## anti-Ruddlesden-Popper Sr4P2O in I4/mmm, biaxially strained by +4.5% in the (001) plane
PBE results
strain perpendicular to the (001) plane: -2.186 %

## C11b HfPd2, biaxially strained by +2.4% in the (001) plane
PBE results
strain perpendicular to the (001) plane: -2.119 %

## anatase-type SnO2, biaxially strained by +1.2% in the (001) plane
PBEsol results
strain perpendicular to the (001) plane: -1.298 %

## AgI-IV, biaxially strained by -1.5% in the (001) plane
PBE+D3(BJ) results
strain perpendicular to the (001) plane: 2.286 %

## Co2Pt3Si10 in I4/mmm, +2.4% biaxial strain in the (001) plane
r2SCAN results
strain perpendicular to the (001) plane: -2.927 %

## ordered PbS0.5Se0.5 in P4/nmm, biaxially strained by +0.75% in the (001) plane
r2SCAN results
strain perpendicular to the (001) plane: -0.159 %

## SrCaPbTiO6 in I-4, biaxially strained by -2.25% in the (001) plane
PBEsol results
strain perpendicular to the (001) plane: 1.625 %

## InGa2N3 in I-4m2, -2% biaxial strain in the (001) plane
PBEsol results
strain perpendicular to the (001) plane: 2.230 %

## tetragonal MoB, biaxially strained by -0.8% in the (001) plane
LDA results
strain perpendicular to the (001) plane: 0.559 %

## TiCoAgAl in P4mm, biaxially strained by -2.4% in the (001) plane
PBEsol results
strain perpendicular to the (001) plane: 3.742 %

## Sr2HfZrO6 in I4/m, biaxially strained by -1.5% in the (001) plane
PBE results
strain perpendicular to the (001) plane: 0.821 %

## Hf2SiN4 in I-42d, biaxially strained by +2.4% in the (001) plane
PBE results
strain perpendicular to the (001) plane: -1.575 %

## Ni9Ga3C in P4/mmm, biaxially strained by -0.75% in the (001) plane
PBE results
strain perpendicular to the (001) plane: 0.991 %

## ordered InSb0.5As0.5 in P-4m2, biaxially strained by +2% in the (001) plane
PBE results
strain perpendicular to the (001) plane: -2.181 %

## cristobalite-type GeO2 in P41212, biaxially strained by -1% in the (001) plane
PBE results
strain perpendicular to the (001) plane: 0.530 %

## In2GaAlSb4 in P-4m2, biaxially strained by +2.4% in the (001) plane
PBEsol results
strain perpendicular to the (001) plane: -2.479 %